DFT results

We ran rev-vdW-DF2 on ZrMoSiGe [Pmmm] (at 3 GPa) and found that its mean atomic volume is 16.5 Å³ per atom.